compound & space group & method & V/N [Å^3/atom] \\
\hline
CaCd$_2$La & Fm$\bar{3}$m, cubic & LDA & 26.7 \\
TaPd & P4/nmm, tetragonal & optPBE-vdW & 16.8 \\
Hg$_2$SnPbP$_4$ & I$\bar{4}$, tetragonal & r²SCANh & 26.0 \\
ZnLaLuSiO$_6$ & R3, rhombohedral & BEEF-vdW & 11.4 \\